{"compound": "cubic Os₂TaGa", "space_group": "Fm3̄m, No. 225", "method": "DFT (r2SCAN)", "crystallographic density Dx [g/cm^3]": 17.59, "E_hull (compound itself excluded from the hull) [meV/atom]": -101, "crystal binding energy relative to isolated atoms [eV/atom]": 7.15, "N(EF) [per eV per atom]": 0.04}
{"compound": "monoclinic CsPdTe₂", "space_group": "C2/m, No. 12", "method": "r2SCAN+rVV10", "crystallographic density Dx [g/cm^3]": 5.65, "E_hull (compound itself excluded from the hull) [meV/atom]": 36, "crystal binding energy relative to isolated atoms [eV/atom]": 3.29}
{"compound": "tetragonal KYNi₃As₃O", "space_group": "P4/nmm, No. 129", "method": "DFT-PBEsol", "crystallographic density Dx [g/cm^3]": 5.81, "N(EF) [per eV per atom]": 0.51}
{"compound": "tetragonal KLiBe₂F₆", "space_group": "I4̄2d, No. 122", "method": "r2SCAN+rVV10", "crystallographic density Dx [g/cm^3]": 2.38, "E_hull (compound itself excluded from the hull) [meV/atom]": 10, "crystal binding energy relative to isolated atoms [eV/atom]": 4.97}
{"compound": "tetragonal Pd₂Cu₃Hg₄In", "space_group": "P4/mmm, No. 123", "method": "DFT-PBEsol", "crystallographic density Dx [g/cm^3]": 13.48, "N(EF) [per eV per atom]": 0.31}
{"compound": "RbKTeSe2", "space_group": "Cmc21", "method": "DFT (r2SCAN)", "crystallographic density Dx [g/cm^3]": 3.99, "E_hull (compound itself excluded from the hull) [meV/atom]": -14, "crystal binding energy relative to isolated atoms [eV/atom]": 2.77}
{"compound": "hexagonal CaPdCd", "space_group": "P6̄2m, No. 189", "method": "DFT (r2SCAN)", "crystallographic density Dx [g/cm^3]": 6.44, "E_hull (compound itself excluded from the hull) [meV/atom]": -8, "crystal binding energy relative to isolated atoms [eV/atom]": 3.04, "N(EF) [per eV per atom]": 0.36}
{"compound": "rhombohedral ZnAlSbS", "space_group": "R3m, No. 160", "method": "r2SCAN+rVV10", "crystallographic density Dx [g/cm^3]": 4.19, "E_hull (compound itself excluded from the hull) [meV/atom]": 81, "crystal binding energy relative to isolated atoms [eV/atom]": 3.35}
{"compound": "monoclinic BeW₂O₇", "space_group": "C2, No. 5", "method": "DFT (r2SCAN)", "crystallographic density Dx [g/cm^3]": 5.67, "crystal binding energy relative to isolated atoms [eV/atom]": 6.32}
{"compound": "cubic MgSb₂Se₄", "space_group": "Fd3̄m, No. 227", "method": "r2SCAN+rVV10", "crystallographic density Dx [g/cm^3]": 4.95, "E_hull (compound itself excluded from the hull) [meV/atom]": 94, "crystal binding energy relative to isolated atoms [eV/atom]": 3.13}
{"compound": "hexagonal Ti₂SiC", "space_group": "P6₃/mmc, No. 194", "method": "DFT (r2SCAN)", "crystallographic density Dx [g/cm^3]": 4.38, "E_hull (compound itself excluded from the hull) [meV/atom]": 34, "crystal binding energy relative to isolated atoms [eV/atom]": 6.27, "N(EF) [per eV per atom]": 0.40}
{"compound": "orthorhombic Tl₄SrV₂O₈", "space_group": "Pnnm, No. 58", "method": "r2SCAN+rVV10", "crystallographic density Dx [g/cm^3]": 6.98, "E_hull (compound itself excluded from the hull) [meV/atom]": 54, "crystal binding energy relative to isolated atoms [eV/atom]": 5.01}